{"compound": "tetragonal Ga1 O6 Sb1 Ti1", "space_group": "P4₂nm, #102", "method": "HSE06", "calculated smallest direct gap [eV]": 3.43, "calculated band gap in the presence of spin-orbit coupling [eV]": 3.43}